Within r²SCAN, ordered Sc$_2$Hf$_{0.5}$Ti$_{0.5}$O$_5$ (Amm2, orthorhombic) is found to have an average distance from Hf to its 6 nearest neighbors of 2.079 angstrom.
Within r²SCAN, Hf2Zr3BN4 (C2/m) is found to have an average distance from Hf to its 6 nearest neighbors of 2.288 angstrom and an average distance from Zr to its 6 nearest neighbors of 2.324 angstrom.
Within r²SCAN, ordered LiHf$_{1.5}$Zr$_{0.5}$N$_3$ (Cm, monoclinic) is found to have an average distance from Hf to its 6 nearest neighbors of 2.215 angstrom and an average distance from Zr to its 6 nearest neighbors of 2.237 angstrom.
Within r²SCAN+D3(BJ), ordered Hf$_{0.4}$Zr$_{0.6}$S$_{0.2}$Se$_{1.8}$ (Cm, monoclinic) is found to have an average distance from Hf to its 6 nearest neighbors of 2.644 angstrom and an average distance from Zr to its 6 nearest neighbors of 2.680 angstrom.
Zr$_2$HfN$_3$ (P2$_1$/m, monoclinic) was studied in r²SCAN, where its average distance from Hf to its 6 nearest neighbors equals 2.246 angstrom.
Hf3SSe3Te2 (Cm) was studied in r²SCAN+D3(BJ), where its average distance from Hf to its 6 nearest neighbors equals 2.713 angstrom.
Within r²SCAN, SnHf$_2$Ca$_3$N$_6$ (C2/m, monoclinic) is found to have an average distance from Hf to its 6 nearest neighbors of 2.230 angstrom and an average distance from Sn to its 6 nearest neighbors of 2.279 angstrom.
Zr$_3$HfMgN$_5$ (Cm, monoclinic) was studied in r²SCAN, where its average distance from Hf to its 6 nearest neighbors equals 2.248 angstrom and its average distance from Zr to its 6 nearest neighbors equals 2.278 angstrom.
TiHfSc$_3$N$_4$ (C2/m, monoclinic) was studied in r²SCAN, where its average distance from Hf to its 6 nearest neighbors equals 2.221 angstrom and its average distance from Ti to its 6 nearest neighbors equals 2.200 angstrom.
Within r²SCAN, Zr$_2$Hf$_2$P$_3$O (Cmmm, orthorhombic) is found to have an average distance from Hf to its 6 nearest neighbors of 2.550 angstrom.
Within r²SCAN+D3(BJ), ordered Hf$_{0.25}$Zr$_{0.25}$Ti$_{0.5}$SSe (C2/m, monoclinic) is found to have an average distance from Hf to its 6 nearest neighbors of 2.631 angstrom and an average distance from Zr to its 6 nearest neighbors of 2.652 angstrom.
Within r²SCAN, ordered SnHf$_{0.5}$Zr$_{0.5}$S$_3$ (Pmc2$_1$, orthorhombic) is found to have an average distance from Hf to its 6 nearest neighbors of 2.549 angstrom.